DFT results

crystal	case	method	remark	result
Ag(111) with a terrace Cl coverage of 0.9 nm⁻²	etch step *AgCl + *Cl → AgCl2(g) (the Ag is an adatom, and takes Cl from the terrace), in-plane supercell area: 1.15 nm2	RPBE//r2SCAN+rVV10	not checked against measurements; the open-shell product is less sure	reaction energy to the separated products 1.88 eV; ΔE_des of the gaseous product 1.85 eV; energy to desorb the gaseous product from its lowest-energy adsorbed form found 2.13 eV
the reaction AlH3Br* + ScBr2* → AlH2Br* + ScHBr2* on Al/Sc-terminated Al3Sc(111)	-	rev-vdW-DF2	this method puts whole depositions too far uphill	energy of reaction with all species adsorbed separately -0.37 eV